We ran ωB97M-V//r²SCAN+rVV10 on the reaction [C5H7O2]* + Mo(NtBu)2(NMe2)2 → NMe2* + [C5H7O2]Mo(NtBu)2(NMe2)* (Mo(NtBu)2(NMe2)2 = bis(tert-butylimido)bis(dimethylamido)molybdenum) at a full inhibitor layer of acetylacetone (enol) (bound by Hacac + OH* → C5H7O2* + H2O; 3.6 per nm²), less one molecule per cell, on amorphous Al$_{2}$O$_{3}$ surface with an OH density of 7.2 nm⁻² (1.11 nm² surface unit cell) (remark: not checked against measurements; one patch of a glass that a learned potential made; the slab has a lower form) and found that its adsorbed-product state energy with respect to the isolated reactants is 0.49 eV. We ran r²SCAN+rVV10 on dicarbonyl(cyclopentadienyl)cobalt adsorbed on Cu2O(100) with 5.6 bridging OH per nm² (a model of copper's native oxide) (1.43 nm² cell) and found that its closest O···H contact, O of the molecule to H of the surface is 2.29 Å and its Bader charge of the adsorbate is 0.02 e. We ran r²SCAN+rVV10 on Bi adatom on free-standing single-layer hexagonal BN with an SW defect (adsorption from the upper side, 72 sheet atoms per supercell) (remark: the atom heals the defect) and found that its E$_{HOMO}$ vs. vacuum level on the side with the atom is -5.32 eV and its E$_{LUMO}$ vs. vacuum level on the side with the atom is -2.78 eV. We ran PBEsol + transition-state theory with r²SCAN vibrations on an aluminum self-interstitial (Al$_{\mathrm{i}}$) in cubic ScAl [Pm-3m, cubic] (remark: the same calculation in r2SCAN missed its lab check on diffusion in compounds) and found that its log₁₀ of the defect's own diffusivity (cm²/s, not multiplied by defect concentration) at 300 °C is -9.2. When a 4-atom Mn cluster on monolayer WS2 (lowest form found, unreacted with the surface) is calculated with r²SCAN+rVV10 (remark: this method missed its lab check), the energy gain per atom on clustering of isolated adatoms (positive if clustering is favorable) is 0.92 eV, the ΔE for detaching one adatom to infinite separation on the surface is 1.43 eV and the binding energy per atom relative to free atoms (positive = bound) is 1.57 eV. When the (110) surface of Mo [Im-3m] (unreconstructed) is calculated with LDA on rescaled PBEsol geometries (remark: not checked against measurements), the surface energy σ is 3.23 J m-2. Experiment gives Mo (Im-3m) a mean surface energy of 1.96 J/m² (at melting point). We ran PBEsol on rescaled r²SCAN geometries on a bromine interstitial defect (Br$_{\mathrm{i}}$) in cubic Ir [Fm-3m, cubic] (Br$_{2}$ partial pressure of 1 bar, provided no compound precipitates) (remark: not checked against measurements; the small cell strains the interstitial, raising its energy) and found that its log₁₀ solubility of Br (Br/host atomic ratio) at 100 °C is -153.9, its log₁₀ solubility of Br (Br/host atomic ratio) at 400 °C is -87.7 and its log₁₀ solubility of Br (Br/host atomic ratio) at 800 °C is -56.9. When an O atom (bonded to 1 Al at 1.75 Å, 1 Zr at 2.12 Å and 1 Hf at 2.13 Å; at the interface) in a stack of o-Hf$_{0.5}$Zr$_{0.5}$O$_{2}$(100) on a-Al$_{2}$O$_{3}$ is calculated with PBEsol ΔSCF on HSE06 geometries (remark: atoms' shifts narrowly missed their lab check; one small model of the interface; the alloy is an ordered stand-in), the O 1s XPS chemical shift referenced to the mean line in the interior of the orthorhombic Hf$_{0.5}$Zr$_{0.5}$O$_{2}$ is -0.05 eV, the initial-state part of the O 1s shift (relative to the mean line inside the orthorhombic Hf0.5Zr0.5O2) is -0.47 eV and the final-state (screening) part of the O 1s shift (relative to the mean line inside the orthorhombic Hf0.5Zr0.5O2) is 0.42 eV. When an O vacancy near the interface of SiO$_{2}$ on a Si$_{0.5}$Ge$_{0.5}$(001) layer strained to the Si lattice (SiO$_{2}$ (amorphous), 0.7 Å in from interface 2, site with silicon coordination 2, μ$_{e}$ at the Si$_{0.5}$Ge$_{0.5}$ valence band top, energy referred to O$_{2}$ molecules) is calculated with HISS (remark: one site in one model; includes a wider rearrangement of the stack; the carrier is trapped on other atoms nearby; not checked against measurements), the E$_{f}$ (q = -1) is 8.63 eV. When a surface Al atom (bonded to 6 Ru and 3 Al, and to 2 C and W of the adsorbate; 0.1 Å below the adsorbate-free surface's top heavy atom) beside intact adsorbed W(CO)6 on clean RuAl(110) (1.00 nm⁻² coverage) is calculated with r²SCAN+rVV10 (remark: at best metastable, as a reacted form is lower), the distance from surface Al to the bonded W atom of the adsorbate is 2.86 Å. When the elementary step cyclo[C(C(C)(CH$_{3}$))CHCHC(CH$_{2}$)CHCH]* -> cyclo[C(C(C)(CH$_{2}$))CHCHC(CH$_{2}$)CHCH]* + H* on the Ru(0001) surface is calculated with harmonic transition-state theory on optB88-vdW//rev-vdW-DF2 (remark: the same calculation in rev-vdW-DF2 missed its lab check on barriers), the log10(k$_{f}$/s⁻¹) at 200 °C is 5.0, the log10(k$_{f}$/s⁻¹) at 300 °C is 6.4, the log10(k$_{f}$/s⁻¹) at 400 °C is 7.3 and the log10 of the reverse rate constant in s⁻¹ at 300 °C, per site at unit coverages is 6.9. When a Ge dangling bond (backed by two Ge and one Si) near the interface of SiO2 on relaxed Si0.25Ge0.75(001) (0.5 Å into the Si0.25Ge0.75 from interface 2, total charge 0, reaction: Ge• + H2 → Ge-H + H) is calculated with r²SCAN+rVV10 (remark: one path at one site in one model; the released atom ends up bonded, not free; the reactants have a lower arrangement; the same calculation in HSE06 missed its lab check), the energy barrier from the initial state to the transition state is 0.25 eV and the E$_{FS}$ − E$_{IS}$ is -0.67 eV. When the band of the O-H stretch of weakly hydrogen-bonded OH bonded to Al (the lower in wavenumber of 2 such; 5 modes per cell) on AlN(0001), with OH on three in four of the top Al atoms and H2O on the rest (1.0 nm² cell) is calculated with r²SCAN+rVV10 (remark: the slab has an unscreened polarization field; noisy force constants; rough for a hydrogen-bonded group), the ν$_{anh}$ (Morse estimate) is 3517 1/cm. When a niobium-on-zinc substitution (Nb$_{\mathrm{Zn}}$) in rhombohedral ZnInGaO$_{4}$ [R3m, rhombohedral] (ordered structure, +3 charge state, defect concentration 1×10²⁰ cm⁻³, electron-phonon scattering neglected) is calculated with HSE06 (partly with r²SCAN force constants) + T-matrix and Boltzmann transport (remark: the same calculation in r2SCAN missed its lab check on dopants that give free carriers; the defect's scattering is probably a little low; the real, disordered material conducts heat much less well), the average inverse relaxation time for phonon-defect scattering at 0.5 THz (force-constant change ΔK only) is 0.11 ns⁻¹, the average inverse relaxation time for phonon-defect scattering at 1 THz (force-constant change ΔK only) is 2.1 ns⁻¹, the average inverse relaxation time for phonon-defect scattering at 1.5 THz (force-constant change ΔK only) is 19 ns⁻¹, the average inverse relaxation time for phonon-defect scattering at 2 THz (force-constant change ΔK only) is 190 ns⁻¹, the average inverse relaxation time for phonon-defect scattering at 3 THz (force-constant change ΔK only) is 80 ns⁻¹ and the average inverse relaxation time for phonon-defect scattering at 4 THz (force-constant change ΔK only) is 86 ns⁻¹. When wurtzite GaN with Er on 41.7% of the cation sites (stress-free, one quasi-random Ga28Er20N48 cell, single domain) is calculated with r²SCAN+rVV10 (remark: not checked against measurements), the elastic constant C$_{11}$ is 226 GPa, the elastic constant C$_{12}$ is 126 GPa, the elastic constant C$_{13}$ is 121 GPa, the elastic constant C$_{33}$ is 192 GPa and the elastic constant C$_{44}$ is 61 GPa. We ran LAK on r²SCAN geometries on an O atom (bonded to 1 In and 2 Ga; 2.89 Å from the defect) at an O vacancy (charge +2; the missing O was bonded to 1 In and 2 Ga; nearest metals Ga at 2.1 Å, In at 2.4 Å, Ga at 2.6 Å, In at 3.3 Å and In at 3.3 Å) in amorphous indium gallium oxide with an atomic In:Ga ratio of 2:1 (remark: such values missed their lab check; a learned potential made the glass; the sign means little, as η is near 1) and found that its oxygen-17 quadrupolar coupling C_Q is -4.19 MHz. We ran scalar-relativistic r²SCAN on an isolated neutral C–As atom pair (lowest electronic state found, relative to the separated-atom limit) (remark: not checked against measurements) and found that its interaction energy ΔE$_{int}$ at 0.4 Å is 813.6 eV, its interaction energy ΔE$_{int}$ at 0.45 Å is 577.8 eV, its interaction energy ΔE$_{int}$ at 0.5 Å is 418.7 eV, its interaction energy ΔE$_{int}$ at 0.6 Å is 233.7 eV, its interaction energy ΔE$_{int}$ at 0.7 Å is 139.4 eV and its interaction energy ΔE$_{int}$ at 0.8 Å is 85.95 eV. When an O vacancy near the interface of a SiO$_{2}$ layer on top of Si$_{3}$N$_{4}$ (4.1 Å deep in the a-SiO$_{2}$ layer measured from interface 2, bonded to 2 Si) is calculated with r²SCAN (remark: one site in one model; includes a wider rearrangement of the stack; not converged with the cell's size; the same calculation in HSE06 missed its lab check), the effective correlation energy U_eff at charge state -1 is 1.60 eV. When an O atom (bonded to 3 Ga; 3.39 Å from the defect) at interstitial H (charge -1; as H on metal; nearest metals In at 1.9 Å, In at 1.9 Å, Ga at 2.7 Å, Ga at 2.8 Å and Ga at 3.3 Å) in amorphous indium gallium oxide with an atomic In:Ga ratio of 1:2 is calculated with r²SCAN (remark: such values missed their lab check; a learned potential made the glass; usually not the lowest form at this charge), the oxygen-17 quadrupolar coupling C_Q is 5.12 MHz and the asymmetry η$_{Q}$ of the quadrupole coupling tensor is 0.14. We ran scalar-relativistic PBE0 on an isolated neutral Rh–La atom pair (lowest state found, impact parameter b = 0, vs. E$_{cm}$) (remark: not checked against measurements) and found that its apsis of the collision at 1000 eV is 0.718 Å and its apsis of the collision at 3000 eV is 0.521 Å. We ran r²SCAN+rVV10 on Ti(NMe2)4 adsorbed on bare Co(0001) (associative (non-dissociative) adsorption at 0.68 nm⁻²) and found that its shortest Ti-Co bond length between adsorbate and surface is 2.71 Å, its shortest N-Co bond length between adsorbate and surface is 2.09 Å, its largest Δd(Ti-N) on adsorption is 0.113 Å, its largest Δd(C-N) on adsorption is 0.024 Å and its largest Δd(C-H) on adsorption is -0.014 Å. When an O atom (neighbours Ga at 1.82 Å (which has 4 O), Zn at 1.92 Å (4 O), Zn at 1.95 Å (3 O); 3.47 Å from the defect) at an O vacancy (charge 0; the missing O was bonded to 2 In and 2 Zn; nearest metals Zn at 1.7 Å, In at 2.2 Å, In at 2.6 Å, Zn at 3.0 Å and Ga at 3.1 Å) in amorphous In-Ga-Zn oxide (In:Ga:Zn = 1:1:2) is calculated with r²SCAN with half a core hole (remark: such values missed their lab check; a learned potential made the glass), the shift in the O K-edge absorption threshold with respect to the same atom without the defect is -0.03 eV and the shift of the intensity-weighted mean energy of the O K-edge absorption vs. the same atom with the defect absent is 0.66 eV. We ran LDA on rs-AlN with 8.33 cation% Ca and 4.17 cation% Ta (relaxed lattice parameters and positions (zero stress), one Al$_{42}$Ca$_{4}$Ta$_{2}$N$_{48}$ SQS, no configurational averaging) (remark: the same calculation in HSE06 missed its lab check) and found that its calculated energy gap (counting any defect levels) is 1.63 eV. We ran ωB97X-D3(BJ) on gaseous MoBr4 and found that its dipole moment μ is 0.00 D. We ran PBE0-D3(BJ)//ωB97X-D3(BJ) on the gas-phase dissociative electron attachment e⁻ + SiH3(tBu) → SiH2(tBu) + H⁻ (remark: not checked against measurements) and found that its 0 K thermochemical threshold energy is 3.14 eV. We ran r²SCAN+rVV10 on a polar Pca2_1 Hf$_{0.5}$Zr$_{0.5}$O$_{2}$(001) slab between the (111) faces of two copper electrodes shorted together (8 cation planes thick, ordered alloy, fcc Cu strained to fit the film, abrupt single-domain model, polarization counted from cubic fluorite, at the interface that the polarization points toward) (remark: not checked against measurements; the film reconstructed here) and found that its 2D density of O(film)···Cu(electrode) close contacts is 5.0 per nm², its minimum O(film)–Cu(electrode) interatomic distance d$_{min}$ is 2.15 Å, its mean separation of film O and electrode Cu atoms in contact across the interface is 2.25 Å, its 2D density of Hf(film)···Cu(electrode) close contacts is 15.1 per nm², its minimum Hf(film)–Cu(electrode) interatomic distance d$_{min}$ is 2.75 Å and its mean separation of film Hf and electrode Cu atoms in contact across the interface is 3.14 Å. When P21/c monoclinic ZrO$_{2}$ doped with Si on 6.25% of cation sites, dopants filling adjacent cation planes in turn, planes normal to b of the polar phase (no applied stress or strain, modeled with a Zr$_{30}$Si$_{2}$O$_{64}$ cell) is calculated with LDA, the orientationally averaged static dielectric constant, clamped cell is 18.6, the lowest eigenvalue of the clamped static dielectric tensor is 15.9, the middle principal static relative permittivity at fixed strain is 19.0 and the highest principal static k value at fixed strain is 21.1. We ran optB88-vdW//PBE0-D3(BJ) on the gas-phase reaction Cu(iPr-amd) → Cu(CH3) + CH3CH(CH3)NC(CH3)NCHCH3 (iPr-amd: N,N'-diisopropylacetamidinate) (remark: the same calculation in ωB97M-V missed its lab check on main-group barriers; the saddle lies below the separated products) and found that its single-step activation enthalpy at 298 K is 68.3 kJ mol⁻¹. When a suspended (111)-oriented film, 0.74 nm in thickness, of cubic NiAl [Pm-3m, cubic] (9 atomic layers thick, Al-terminated top and bottom, top side covered with 7.1 ordered Cl adatoms per nm²) is calculated with r²SCAN, the Fermi-level DOS normalized per conductor atom is 0.503 states/(eV atom). When the aqueous-phase reaction between Si(CH$_{3}$)$_{3}$(OSiH$_{3}$) and HCl forming SiCl(CH$_{3}$)$_{3}$ and SiH$_{3}$(OH) (1 mol dm⁻³ in pure water, undissociated forms, no explicit solvent) is calculated with r²SCAN-D4/SMD//B3LYP-D4 (remark: checked against only a few measurements), the Gibbs free energy of reaction at 25 °C is -6.7 kJ mol⁻¹. We ran binary-encounter-Bethe (BEB) theory on Hartree-Fock orbitals with an ωB97M-V threshold on gaseous ReO(NMe2) (name: (dimethylamido)oxorhenium) (remark: not checked against measurements; Hartree-Fock's electronic state may differ from DFT's) and found that its ionization rate constant K$_{iz}$ for Maxwellian electrons at T$_{e}$ = 2 eV is 5.7e-16 m³/s, its ionization rate constant K$_{iz}$ for Maxwellian electrons at T$_{e}$ = 3 eV is 3.5e-15 m³/s, its ionization rate constant K$_{iz}$ for Maxwellian electrons at T$_{e}$ = 5 eV is 2e-14 m³/s and its ionization rate constant K$_{iz}$ for Maxwellian electrons at T$_{e}$ = 10 eV is 9.5e-14 m³/s. When H2 adsorbed on hydroxylated monoclinic ZrO2(-111), with 4.5 bridging OH per nm², carrying the product of O-H* + MoO2Cl2 → O-MoO2Cl* + HCl (1.33 nm² surface unit cell) is calculated with transition-state theory on HSE06-D3(BJ)//r²SCAN+rVV10 (remark: not checked against measurements; the precursor's own reaction is doubtful), the log10 of the molecular desorption rate constant in s⁻¹ at 150 °C is 12.7 and the log10 of the molecular desorption rate constant in s⁻¹ at 250 °C is 13.0.